First-principles data

* monoclinic Zr4CoPt3Ge4 (Pm, no. 6): AM05 calculated band gap 0.0 eV
* LaYSbBi (R3m): WC density of states within about 0.2 eV of the Fermi level 0.158 states/eV per atom, mean Fermi velocity 5.704 10⁵ m/s
* tetragonal YSbO4 (I4_1/amd, no. 141): mBJ (remark: doubtful) hole mass (harmonic mean over directions) 2.250 m_e
* hexagonal TiMoN2 (P6_3/mmc, no. 194): vdW-DF-cx density of states within about 0.2 eV of the Fermi level 0.433 states/eV per atom